Calculated properties

With DFT (r2SCAN), we obtain for the 193Ir Mössbauer spectrum of NiRu2Ir3 (C2/m) a mean isomer shift against Ir metal of 0.66 mm/s.
With DFT (r2SCAN), we obtain for 193Ir Mössbauer spectroscopy of La2Ir3Sb4 (Pnma, no. 62) a mean isomer shift against Ir metal of -0.45 mm/s.
With DFT (r2SCAN), we obtain for 193Ir Mössbauer spectroscopy of Ca2Ir3GaGe4 (P-4m2, no. 115) a mean isomer shift against Ir metal of 0.39 mm/s.
Calculations on 193Ir Mössbauer spectroscopy of Mg4Ir7Ge6 (Im-3m, no. 229) with DFT (r2SCAN) yield a mean isomer shift against Ir metal of -0.41 mm/s.
With DFT (r2SCAN), we obtain for 193Ir Mössbauer spectroscopy of Mg5TiIr6 (Immm, no. 71) a mean isomer shift against Ir metal of 0.09 mm/s.
Calculations on the 193Ir Mössbauer spectrum of Fe3Rh2Ir6 (P-1) with DFT (r2SCAN) yield a mean isomer shift against Ir metal of 0.49 mm/s.
With DFT (r2SCAN), we obtain for 193Ir Mössbauer spectroscopy of La2Ir4Ga3Ge (P-4m2, no. 115) a mean isomer shift against Ir metal of 0.45 mm/s.
Calculations on the 193Ir Mössbauer spectrum of La2MgIr4Ga3 (P-4m2) with DFT (r2SCAN) yield a mean isomer shift against Ir metal of 0.67 mm/s.
With DFT (r2SCAN), we obtain for 193Ir Mössbauer spectroscopy of Ir3Ga (Imm2, no. 44) a mean isomer shift against Ir metal of -0.25 mm/s.
Calculations on the 193Ir Mössbauer spectrum of V2Co3Ir3 (Pmmm) with DFT (r2SCAN) yield a mean isomer shift against Ir metal of 1.34 mm/s.
Calculations on the 193Ir Mössbauer spectrum of MgIr2Si2 (P4/nmm) with DFT (r2SCAN) yield a mean isomer shift against Ir metal of 0.84 mm/s.
With DFT (r2SCAN), we obtain for 193Ir Mössbauer spectroscopy of Ba2Ir3ZnSn4 (P-4m2, no. 115) a mean isomer shift against Ir metal of 0.02 mm/s.